Calculated properties

r2SCAN run on wurtzite GaN doped with 12.5% B on the cation sites, σ = 0, single SQS configuration, Ga42B6N48 (remark: not checked against measurements; functionals disagree widely) finished: electromechanical coupling coefficient k_t² = 0.0 %
HSE06 run on wurtzite ZnO with Ca on 8.33% of the cation sites, stress-free, one quasi-random Zn44Ca4O48 cell (remark: not checked against measurements) finished: electromechanical coupling coefficient k_t² = 10.1 %
r²SCAN+rVV10 run on wurtzite AlN doped with 16.7% La on the cation sites, σ = 0, single SQS configuration, Al40La8N48 (remark: this method missed its lab check) finished: electromechanical coupling coefficient k_t² = 3.7 %
HSE06 run on wurtzite GaN with Zn on 12.5% of the cation sites and compensating vacancies on 4.17% of the N sites, σ = 0, single SQS configuration, Ga42Zn6N46 (remark: not checked against measurements) finished: electromechanical coupling coefficient k_t² = 1.9 %
r2SCAN run on wz-GaN:Ca,Si with 8.33% Ca and 8.33% Si as percentages of all cation sites, σ = 0, single SQS configuration, Ga40Ca4Si4N48 (remark: not checked against measurements) finished: electromechanical coupling coefficient k_t² = 1.6 %
PBEsol run on w-AlN with 6.25% Hf and 2.08% compensating vacancies on the cation sublattice, (0001) film, +2% biaxial strain, one Al44Hf3N48 SQS (remark: the same calculation in r2SCAN+rVV10 missed its lab check) finished: electromechanical coupling coefficient k_t² = 19.0 %
LDA run on wz-GaN:Ca,Ge with 25% Ca and 25% Ge as percentages of all cation sites, σ = 0, single SQS configuration, Ga24Ca12Ge12N48 (remark: not checked against measurements) finished: electromechanical coupling coefficient k_t² = 4.9 %
HSE06 run on wz-Zn0.67Mg0.33O alloyed with Se at an anion fraction of 8.33%, σ = 0, single SQS configuration, Zn32Mg16O44Se4 (remark: not checked against measurements) finished: electromechanical coupling coefficient k_t² = 9.4 %